Computed values

Formula; Space group; System; Theory; Remark; Density of states within about 0.4 eV of the Fermi level [states/eV per atom]
trigonal ordered TiMoS0.5Se3.5; P3m1; neutral vacant Ti site (VTi) (site 1 of 2), 36-atom simulation cell; GFN1-xTB (tight binding); doubtful: the cells may differ in a second way, such as a distortion that only some of them made, so their differences needn't come from the stated change; 0.606
CaPtSn; P31m; -; MS-PBEl; -; 0.459
orthorhombic Y3Zn2Al3; Cmcm; neutral vacant Y site (VY) (next to 5 Al, 6 Y and 4 Zn), 48-atom simulation cell; HSE12; -; 0.410
rhombohedral Hf4Zr2TiN7; R3m; -; r²SCAN; -; 0.329
tetragonal Ti2FePt; P4/mmm; Ta at the Ti position (TaTi), 1 out of 16; HSEsol; -; 0.510
L12 TaCo3; -; Sb at the Ta position (SbTa), 25% Sb doping; WC; -; 1.172
tetragonal Zr2TaAu2; I4/mmm; -; r²SCAN+SOC; -; 0.860
orthorhombic Pd3Bi; Pmma; P at the Bi position (PBi) (site 2 of 2), 1 out of 8; rMS-RPBEl; -; 0.545